Calculations on a 2D sheet of TiTe$_2$ [R3m] (4-layer-thick film) with DFT (r2SCAN) (remark: doubtful) yield a density of states within about 0.2 eV of the Fermi level of 0.272 states/eV per atom.
Calculations on NbMo2 [Fmmm] with DFT (LDA) yield a density of states within about 0.2 eV of the Fermi level of 0.532 states/eV per atom and a mean Fermi velocity of 8.108 10⁵ m/s.
With DFT (LDA), we obtain for CdI2-type FeBr$_2$ a density of states within about 0.2 eV of the Fermi level of 1.008 states/eV per atom, a mean Fermi velocity of 1.111 10⁵ m/s, a spin polarisation near the Fermi level of -100 % and a largest spin moment on one atom of 3.340 μB. When FeBr2 (P-3m1) is measured, the ordered moment is 4.4 μB (CdI2 type, for Fe, extrapolated to 0 K).
With DFT (PBE), we obtain for Sn$_3$CGe$_2$ [P3m1] (remark: doubtful) a density of states within about 0.2 eV of the Fermi level of 0.126 states/eV per atom.
With DFT (PBE), we obtain for the (110) surface of Fe2Co3Al [P4/mmm] (6.1 Å film) (remark: doubtful) a density of states within about 0.2 eV of the Fermi level of 0.742 states/eV per atom and a spin polarisation near the Fermi level of -49.91 %.
With DFT (LDA), we obtain for a (010)-oriented film of Al$_5$Mg (thickness ≈ 7 Å, indexed as {110} in the underlying cubic cell, In substituted for the outermost Al) a density of states within about 0.2 eV of the Fermi level of 0.421 states/eV per atom.
With DFT (PBE), we obtain for the (001) surface of HfTiSi [Cmcm] (4.3 Å film) a density of states within about 0.2 eV of the Fermi level of 0.772 states/eV per atom.
With DFT (PBE), we obtain for the (001) surface of Bi$_2$Fe$_2$CuAu [P$\bar{4}$m2] (film 15.2 angstroms in thickness) a density of states within about 0.2 eV of the Fermi level of 1.000 states/eV per atom, a spin polarisation near the Fermi level of -50.70 % and a largest spin moment on one atom of 2.683 μB.
With DFT (PBE), we obtain for the (0001) surface of MnZn3 [P63/mmc] (4.3 Å film) (remark: doubtful) a density of states within about 0.2 eV of the Fermi level of 0.599 states/eV per atom and a spin polarisation near the Fermi level of -45.15 %.
Calculations on the (10$\bar{1}$0) surface of ε-TiO (film 11.4 angstroms in thickness) with DFT (LDA) yield a density of states within about 0.2 eV of the Fermi level of 0.583 states/eV per atom.
With DFT (PBEsol), we obtain for fcc Ti a density of states within about 0.2 eV of the Fermi level of 1.724 states/eV per atom and a mean Fermi velocity of 3.391 10⁵ m/s.
Calculations on the (100) surface of PtCoGeSi [P2$_1$] (film 4.8 angstroms in thickness) with DFT (PBE) yield a density of states within about 0.2 eV of the Fermi level of 0.874 states/eV per atom.
Calculations on the (001) surface of Ta$_4$C$_5$ [I4/m] (film 6.6 angstroms in thickness) with DFT (PBE) yield a density of states within about 0.2 eV of the Fermi level of 0.298 states/eV per atom.
With DFT (LDA), we obtain for PtSeTe [P3m1] a density of states within about 0.2 eV of the Fermi level of 0.345 states/eV per atom and a mean Fermi velocity of 5.134 10⁵ m/s.
With DFT (r2SCAN), we obtain for the (100) surface of Cd2SSe [P4/nmm] (10.0 Å film) a density of states within about 0.2 eV of the Fermi level of 0.047 states/eV per atom.
Calculations on a 2D sheet of Ti$_2$Te$_2$P [R$\bar{3}$m] (3-layer-thick film) with LDA (VWN) yield a density of states within about 0.2 eV of the Fermi level of 0.473 states/eV per atom.
With RPBE, we obtain for the (010) surface of NbTiO$_4$ [Cmmm] (film 6.8 angstroms in thickness) a density of states within about 0.2 eV of the Fermi level of 0.678 states/eV per atom.
With DFT (LDA), we obtain for the (010) surface of WSiGe [Pmmn] (16.1 Å film) a density of states within about 0.2 eV of the Fermi level of 0.577 states/eV per atom.
Calculations on NbRuCoAl [P4mm] with DFT (PBEsol) yield a density of states within about 0.2 eV of the Fermi level of 0.715 states/eV per atom and a mean Fermi velocity of 2.923 10⁵ m/s.
With DFT (LDA), we obtain for the (10-10) surface of Cu2Al3 [P-3m1] (10.8 Å film) a density of states within about 0.2 eV of the Fermi level of 0.378 states/eV per atom.
Calculations on the (0001) surface of Co2AlSi2 [P-3m1] (18.5 Å film) with DFT (PBEsol) yield a density of states within about 0.2 eV of the Fermi level of 0.283 states/eV per atom.
With DFT (PBEsol), we obtain for the (010) surface of Ta$_2$CSe [Imm2] (film 8.1 angstroms in thickness) a density of states within about 0.2 eV of the Fermi level of 0.556 states/eV per atom.
Calculations on the (010) surface of WMo2 [Fmmm] (4.4 Å film) with DFT (PBEsol) yield a density of states within about 0.2 eV of the Fermi level of 1.033 states/eV per atom.
Calculations on FeSi$_2$ [Fm$\bar{3}$m] with WC yield a density of states within about 0.2 eV of the Fermi level of 0.886 states/eV per atom, a mean Fermi velocity of 4.057 10⁵ m/s and a largest spin moment on one atom of 0.000 μB.
With DFT (LDA), we obtain for the (001) surface of WMo [Imma] (4.4 Å film) a density of states within about 0.2 eV of the Fermi level of 0.878 states/eV per atom.
With DFT (PBEsol), we obtain for the (010) surface of ZrGeSi [Fdd2] (film 4.6 angstroms in thickness) a density of states within about 0.2 eV of the Fermi level of 0.731 states/eV per atom.
Calculations on the (001) surface of Zintl phase TlNa (film 13.4 angstroms in thickness) with r2SCAN+SOC (remark: doubtful) yield a density of states within about 0.2 eV of the Fermi level of 0.422 states/eV per atom.
Calculations on the (110) surface of CuY [Pm$\bar{3}$m] (film 12.1 angstroms in thickness) with DFT (r2SCAN) yield a density of states within about 0.2 eV of the Fermi level of 0.723 states/eV per atom.
With DFT (r2SCAN), we obtain for AlCuNi$_2$ [Pmm2] a density of states within about 0.2 eV of the Fermi level of 0.519 states/eV per atom and a mean Fermi velocity of 4.166 10⁵ m/s.
Calculations on the (11-20) surface of NaFeO2 [R-3m] (7.1 Å film) with WC yield a density of states within about 0.2 eV of the Fermi level of 0.682 states/eV per atom, a spin polarisation near the Fermi level of -44.45 % and a largest spin moment on one atom of 3.376 μB.
With PBE+D3(BJ), we obtain for a sheet of ZrSnS2Se2 [P2/m] (1 layer) (remark: doubtful) a density of states within about 0.2 eV of the Fermi level of 0.143 states/eV per atom.
Calculations on the (10$\bar{1}$0) surface of MoTaN$_2$ [P$\bar{3}$m1] (film 9.9 angstroms in thickness) with DFT (PBE) yield a density of states within about 0.2 eV of the Fermi level of 0.401 states/eV per atom.